low-density non-crystalline InGaZnO4 (mass density 5.24 g/cm³), hydroxyl's O at interstitial H (charge -1; with two electrons trapped on metals); LAK ΔSCF on r2SCAN geometries (remark: a learned potential made the glass; without the cell's charged background, about 0.2 eV higher per unit of positive charge; some sites may ionize in a larger cell; some sites aren't minima in HSE06; most sites include a lasting rearrangement of the glass; most sites are probably less stable than at charge +1); core-level O 1s binding-energy shift (relative to its element's mean in the defect-free film, mean over 32 sites): 1.11 eV; core-level O 1s binding-energy shift (relative to its element's mean in the defect-free film, lowest of 32 sites): 0.12 eV; core-level O 1s binding-energy shift (relative to its element's mean in the defect-free film, highest of 32 sites): 1.83 eV; core-level O 1s binding-energy shift (relative to its element's mean in the defect-free film, mean over the 3 sites where it's bonded to 1 Ga and 1 Zn): 1.30 eV; core-level O 1s binding-energy shift (relative to its element's mean in the defect-free film, mean over the 6 sites where it's bonded to 2 In and 1 Zn): 1.44 eV; core-level O 1s binding-energy shift (relative to its element's mean in the defect-free film, mean over the 3 sites where it's bonded to 3 In): 1.34 eV
α-cristobalite SiO2(101) surface with 4.9 single silanol groups per nm², O atom (in a molecule with no bond to the surface; bonded to P; accepting 2 H bonds from O) of intact adsorbed BuPO3H2, areal coverage of 0.61 per square nanometer; PBEsol ΔSCF on r2SCAN+rVV10 geometries (remark: not checked against measurements); core-level O 1s binding-energy shift (relative to O bonded to P in gaseous BuPO3H2): 0.15 eV
clean (110) surface of molybdenum, O atom (bonded to C, and to 2 Mo of the surface) of intact adsorbed RuCpEt(CO)2, areal coverage of 0.89 per square nanometer; RPBE ΔSCF on r2SCAN+rVV10 geometries (remark: not checked against measurements); core-level O 1s binding-energy shift (relative to O bonded to C in gaseous RuCpEt(CO)2, after adding the adsorbate-free surface's work function): -2.75 eV
a-ZrO2-coated a-Al2O3, O atom (bonded to 1 H at 1.00 Å and 2 Al at 1.80 to 1.82 Å; bonded to the added H; 2.9 Å into the amorphous Al2O3 from the interface) at interstitial H (charge +1; 2.2 Å into the amorphous Al2O3 from the interface) in a stack; PBEsol ΔSCF on HSE06 geometries (remark: atoms' shifts narrowly missed their lab check; one small model of the interface; includes a wider rearrangement of the stack; includes this model's interface dipole); core-level O 1s binding-energy shift (relative to the mean line inside the amorphous ZrO2 without the defect): 2.53 eV; initial-state part of the O 1s shift (relative to the mean line inside the amorphous ZrO2 without the defect): 0.98 eV; final-state (screening) part of the O 1s shift (relative to the mean line inside the amorphous ZrO2 without the defect): 1.55 eV
zinc-blende SiGe [F-43m], B on Si's site next to interstitial O, an ordered alloy, charge -1, atom: O with 1 Si at 1.60 Å and 1 Ge at 1.81 Å, part of the defect; HSE06 ΔSCF on r2SCAN geometries (remark: such values missed their lab check; one k-point can split like atoms by about 0.3 eV); core-level O 1s binding-energy shift (relative to interstitial O at charge 0): -0.38 eV
a-HfO2-coated a-InGaZnO4, O atom (bonded to 2 Zn at 1.85 to 1.87 Å and 1 In at 2.01 Å; 3.8 Å from the defect's centre; at the interface) at an O vacancy with added F (charge +1; 0.8 Å into the amorphous InGaZnO4 from the interface) in a stack; PBEsol ΔSCF on HSE06 geometries (remark: atoms' shifts narrowly missed their lab check; one small model of the interface; includes a wider rearrangement of the stack; atoms move off their sites); core-level O 1s binding-energy shift (relative to the same atom without the defect): 0.46 eV; initial-state part of the O 1s shift (relative to the same atom without the defect): 0.41 eV; final-state (screening) part of the O 1s shift (relative to the same atom without the defect): 0.05 eV
amorphous In-Ga-Zn oxide (In:Ga:Zn = 1:2:1), O atom (of those within 4 Å) whose 1s level changes most at an O vacancy holding one H (charge -1; with two electrons trapped on metals); LAK ΔSCF on r2SCAN geometries (remark: not checked against measurements; a learned potential made the glass; without the cell's charged background, about 0.2 eV higher per unit of positive charge; some sites may ionize in a larger cell; some sites aren't minima in HSE06; some sites include a lasting rearrangement of the glass; most sites are probably less stable than at charge +1); core-level O 1s binding-energy shift (relative to its element's mean in the defect-free film, mean over 12 sites): -0.30 eV; core-level O 1s binding-energy shift (relative to its element's mean in the defect-free film, lowest of 12 sites): -1.01 eV; core-level O 1s binding-energy shift (relative to its element's mean in the defect-free film, highest of 12 sites): 0.31 eV
amorphous In-Ga-Zn oxide (In:Ga:Zn = 3:1:1), O atom (neighbours Ga at 1.85 Å (which has 4 O), Ga at 2.02 Å (5 O), In at 2.04 Å (4 O); 2.77 Å from the defect) at interstitial H (charge -1; as H on metal; nearest metals In at 1.8 Å, In at 2.2 Å, Ga at 2.6 Å, In at 2.8 Å and In at 3.4 Å); LAK ΔSCF on r2SCAN geometries (remark: not checked against measurements; a learned potential made the glass; usually not the lowest form at this charge; includes a lasting rearrangement of the glass; without the cell's charged background, about 0.2 eV higher per unit of positive charge); core-level O 1s binding-energy shift (relative to its element's mean in the defect-free film): -0.13 eV
SiO2 on (11-20)-oriented SiC (4H polytype), O atom (bonded to 2 Si at 1.61 to 1.62 Å with an angle of 130°; 4.1 Å into the amorphous SiO2 from the interface) in a stack; PBEsol ΔSCF on HSE06 geometries (remark: atoms' shifts narrowly missed their lab check; one small model of the interface); core-level O 1s binding-energy shift (relative to the mean line inside the amorphous SiO2): -0.16 eV; initial-state part of the O 1s shift (relative to the mean line inside the amorphous SiO2): -0.09 eV; final-state (screening) part of the O 1s shift (relative to the mean line inside the amorphous SiO2): -0.07 eV
amorphous mixed oxide of indium, gallium and zinc in the atomic proportions 3:2:1, O atom (neighbours Zn at 1.91 Å (which has 4 O), In at 2.16 Å (5 O), In at 2.24 Å (6 O), In at 2.33 Å (6 O)), quenched structure 2, no defects; r2SCAN ΔSCF (remark: not checked against measurements; a learned potential made the glass); core-level O 1s binding-energy shift (relative to its element's mean in the defect-free film): -0.03 eV
amorphous In-Zn oxide (In:Zn = 1:3), O atom (neighbours In at 2.10 Å (which has 5 O), Zn at 2.14 Å (4 O), In at 2.16 Å (5 O), In at 2.20 Å (6 O); 2.87 Å from the defect) at an O vacancy holding one H (charge +1; as H on metal; the missing O was bonded to 2 In and 2 Zn; nearest metals In at 2.1 Å, Zn at 2.2 Å, In at 2.5 Å, Zn at 2.7 Å and Zn at 2.7 Å); r2SCAN ΔSCF (remark: not checked against measurements; a learned potential made the glass; without the cell's charged background, about 0.2 eV higher per unit of positive charge); core-level O 1s binding-energy shift (relative to its element's mean in the defect-free film): 0.18 eV
amorphous mixed oxide of indium, gallium and zinc in the atomic proportions 2:1:1, O atom (neighbours Ga at 1.87 Å (which has 5 O), In at 2.06 Å (6 O), In at 2.10 Å (5 O)), quenched structure 3, no defects; LAK ΔSCF on r2SCAN geometries (remark: not checked against measurements; a learned potential made the glass); core-level O 1s binding-energy shift (relative to its element's mean in the defect-free film): -0.09 eV
clean (111) surface of copper, O atom (bonded to C, and to Cu of the surface) of intact adsorbed MeCHO, areal coverage of 1.14 per square nanometer; RPBE ΔSCF on r2SCAN+rVV10 geometries (remark: not checked against measurements); core-level O 1s binding-energy shift (relative to O bonded to C in gaseous MeCHO, after adding the adsorbate-free surface's work function): -2.15 eV
a-InGaO (In:Ga = 2:1), O atom (neighbours Ga at 1.89 Å (which has 4 O), Ga at 1.89 Å (4 O), In at 2.27 Å (5 O), In at 2.47 Å (6 O)), quenched structure 1, no defects; r2SCAN ΔSCF (remark: not checked against measurements; a learned potential made the glass); core-level O 1s binding-energy shift (relative to its element's mean in the defect-free film): 1.03 eV
a-HfO2-coated a-InGa3Zn2O8, O atom (bonded to 3 Hf at 2.05 to 2.12 Å; 5.5 Å into the amorphous HfO2 from the interface) in a stack; HSE06 ΔSCF (remark: atoms' shifts narrowly missed their lab check; one small model of the interface; includes this model's interface dipole); core-level O 1s binding-energy shift (relative to the mean line inside the amorphous InGa3Zn2O8): -0.97 eV
GeO2 on Ge(110), O atom (bonded to 2 Ge at 1.74 to 1.79 Å with an angle of 132°; 0.1 Å into the amorphous GeO2 from the interface) in a stack; r2SCAN ΔSCF on HSE06 geometries (remark: atoms' shifts narrowly missed their lab check; one small model of the interface); core-level O 1s binding-energy shift (relative to the mean line inside the amorphous GeO2): -0.79 eV
a-InGaO (In:Ga = 1:2), O atom (neighbours Ga at 1.88 Å (which has 5 O), Ga at 1.91 Å (5 O), In at 2.02 Å (5 O); 2.51 Å from the defect) at an O vacancy holding one H (charge -1; as H on metal; the missing O was bonded to 2 In and 2 Ga; nearest metals Ga at 1.9 Å, Ga at 2.4 Å, In at 2.5 Å, In at 2.6 Å and In at 2.7 Å); HSE06 ΔSCF on r2SCAN geometries (remark: not checked against measurements; a learned potential made the glass; metals trap two of the electrons, and in HSE06 such forms are almost never as stable as charge +1; without the cell's charged background, about 0.2 eV higher per unit of positive charge); core-level O 1s binding-energy shift (relative to its element's mean in the defect-free film): -0.25 eV
clean CoSi2(111) with the surface stacking sequence Si/Co/Si, O atom (bonded to C, and to Si of the surface) of intact adsorbed EtCOOH, areal coverage of 0.91 per square nanometer; r2SCAN ΔSCF on r2SCAN+rVV10 geometries (remark: not checked against measurements; at best metastable, as a reacted form is lower); core-level O 1s binding-energy shift (relative to O bonded to C in gaseous EtCOOH, after adding the adsorbate-free surface's work function): 0.38 eV; initial-state part of the O 1s shift (relative to O bonded to C in gaseous EtCOOH, after adding the adsorbate-free surface's work function): 3.39 eV; final-state (screening) part of the O 1s shift (relative to O bonded to C in gaseous EtCOOH, after adding the adsorbate-free surface's work function): -3.01 eV
Cl–Si(100)(2×1) with one Si–Cl bond per dimer atom, O atom (in C2HF3O2; bonded to C, and to Si of the surface) of reacted CF3COOH (inserted into a surface Si-Si bond), areal coverage of 0.85 per square nanometer; r2SCAN ΔSCF on r2SCAN+rVV10 geometries (remark: not checked against measurements; other products may be lower); core-level O 1s binding-energy shift (relative to O bonded to C in gaseous CF3COOH): -1.84 eV; initial-state part of the O 1s shift (relative to O bonded to C in gaseous CF3COOH): 0.90 eV; final-state (screening) part of the O 1s shift (relative to O bonded to C in gaseous CF3COOH): -2.74 eV
a-ZrO2-coated a-SiO2, O atom (bonded to 1 Si at 1.62 Å and 2 Zr at 2.18 to 2.23 Å; 0.6 Å into the amorphous SiO2 from the interface) in a stack; r2SCAN ΔSCF on HSE06 geometries (remark: atoms' shifts narrowly missed their lab check; one small model of the interface; includes this model's interface dipole); core-level O 1s binding-energy shift (relative to the mean line inside the amorphous ZrO2): 0.88 eV
amorphous mixed oxide of indium, gallium and zinc in the atomic proportions 1:4:1, O atom (neighbours Ga at 1.91 Å (which has 5 O), Ga at 1.98 Å (6 O), In at 2.13 Å (5 O); 2.95 Å from the defect) at an O vacancy holding one H (charge -1; as H on metal; the missing O was bonded to 3 Ga; nearest metals Ga at 1.8 Å, Ga at 2.2 Å, Ga at 2.4 Å, Ga at 2.8 Å and Zn at 3.2 Å); r2SCAN ΔSCF (remark: not checked against measurements; a learned potential made the glass; it may ionize in a larger cell; metals trap two of the electrons, and in HSE06 such forms are almost never as stable as charge +1; without the cell's charged background, about 0.2 eV higher per unit of positive charge); core-level O 1s binding-energy shift (relative to its element's mean in the defect-free film): -0.41 eV
a-HfO2/a-SiO2 stack (model 2), O atom (bonded to 3 Hf at 2.04 to 2.22 Å; 6.1 Å into the amorphous HfO2 from the interface) in a stack; HSE06 ΔSCF (remark: atoms' shifts narrowly missed their lab check; one small model of the interface); core-level O 1s binding-energy shift (relative to the mean line inside the amorphous HfO2): 0.24 eV
hydroxylated α-Al2O3(0001) termination with 15.3 μ-OH/nm², O atom (in C10H14IrO4; bonded to C; accepting 2 H bonds from O) of the adsorbed product of the step O-H* + Ir(acac)3 → O-Ir(acac)2* + Hacac, areal coverage of 0.73 per square nanometer; r2SCAN ΔSCF on r2SCAN+rVV10 geometries (remark: not checked against measurements; the product may have lower forms); core-level O 1s binding-energy shift (relative to O bonded to C and Ir in gaseous Ir(acac)3): -2.11 eV; initial-state part of the O 1s shift (relative to O bonded to C and Ir in gaseous Ir(acac)3): -1.58 eV; final-state (screening) part of the O 1s shift (relative to O bonded to C and Ir in gaseous Ir(acac)3): -0.53 eV
amorphous In-Ga-Zn oxide (In:Ga:Zn = 2:1:2), O atom (neighbours Zn at 1.87 Å (which has 4 O), Zn at 1.91 Å (4 O), In at 2.03 Å (5 O); 3.4 Å from the defect) at an O vacancy holding one H (charge -1; as H on metal; the missing O was bonded to 2 In and 2 Zn; nearest metals Zn at 2.0 Å, In at 2.1 Å, In at 2.3 Å, Zn at 2.4 Å and Ga at 2.7 Å); LAK ΔSCF on r2SCAN geometries (remark: not checked against measurements; a learned potential made the glass; it may ionize in a larger cell; metals trap two of the electrons, and in HSE06 such forms are almost never as stable as charge +1; without the cell's charged background, about 0.2 eV higher per unit of positive charge); core-level O 1s binding-energy shift (relative to its element's mean in the defect-free film): -0.63 eV